First-principles data

formula  case  theory  remark  result
the reaction (CH3)2NNH2* → CH3N(CH2)NH2* + H* on Ru(0001) precovered with 1.9 chd per nm²  1.59 nm² cell, chd: 1,3-cyclohexadiene  RPBE//rev-vdW-DF2  any barrier to entering the layer is left out  apparent activation barrier, referenced to the gas-phase reactant 0.93 eV
indium gallium oxide (amorphous, 1 In per 5 Ga)  Ga atom (bonded to 4 O; 3.97 Å from the defect) at an O vacancy (charge 0; the missing O was bonded to 2 In and 2 Ga; nearest metals Ga at 1.0 Å, Ga at 2.2 Å, In at 2.2 Å, In at 2.8 Å and Ga at 3.2 Å)  DFT-r2SCAN  such values missed their lab check; a learned potential made the glass  ⁷¹Ga quadrupole coupling constant (C_Q) 22.8 MHz; asymmetry parameter of the nuclear quadrupole interaction 0.35
m-hafnium oxide  O vacancy complexed with a Mg substitutional on Hf (VO–MgHf), O site type: 3 × Hf at mean 2.08 Å, spin polarization 0 μB at q = 0 and 1 μB at q = -1, metastable minimum used for q = 0  DFT-r2SCAN  the host also self-traps holes; such barriers missed their lab check, and real ones can be far lower  classical h⁺ capture barrier (CCD curve crossing, q_initial = -1) 1.46 eV; Marcus hole-capture barrier, q = -1 1.38 eV
zinc-blende gallium arsenide  C interstitial (Cᵢ), neutral defect with 2 unpaired electrons  DFT-PBEsol  its small supercell probably lowers the symmetry; from a small supercell, whose images affect the defect strongly  on-site spring constant k_min of carbon in the most compliant direction 2.1 eV/Å²; on-site force constant of C along the intermediate principal axis 19.2 eV/Å²; largest eigenvalue of the on-site force-constant matrix of C 24.1 eV/Å²
m-Hf₀.₅Zr₀.₅O₂ (111) slab in vacuum (P21/c, 6 cation layers)  Hf and Zr in alternate planes, bare, doped with 1 Ti for Hf per 49 Å² cell, dopants in the second cation layer  one-shot HSE06 on r2SCAN+rVV10 orbitals and geometries  not checked against measurements  solution energy relative to rutile TiO₂ and monoclinic HfO₂ 0.199 eV per Ti
(Li, Ta)-codoped w-AlN with Li on 12.5% and Ta on 12.5% of cation sites  stress-free, one Al₃₆Li₆Ta₆N₄₈ SQS, most favourable unconstrained ferroelectric reversal path identified in a cell of 48 f.u.  DFT-r2SCAN  not checked against measurements  transition-state energy for polarization switching, relative to the initial polar state 12.1 meV per formula unit
interstitial H in amorphous In-Sn oxide (In:Sn = 9:1)  Fermi level at the conduction band minimum, against ½H2  DFT-HSE06  a learned potential made the glass; not checked against measurements  standard deviation of the defect formation energy across sites (q = +1) 0.16 eV; standard deviation of the formation energy over sites in charge state -1 (only hydride configurations counted for charge -1) 0.29 eV
shorted wurtzite-Al₀.₆₇Sc₀.₃₃N (0001) capacitor with Mo(110) as the lower and W(110) as the upper electrode  8 cation planes thick, ordered alloy with zigzag chains of the rarer cation, bcc Mo and bcc W strained to fit the film, abrupt single-domain model, polarized toward the top interface  r2SCAN+rVV10  the same calculation in HSE06 missed its lab check  n-type Schottky barrier with polarisation pointing away from the interface 1.10 eV; electron barrier height for polarization directed toward the interface 1.51 eV; hole barrier Φ_h at the interface with negative bound polarization charge 2.26 eV; hole Schottky barrier height with polarization pointing toward the interface 1.85 eV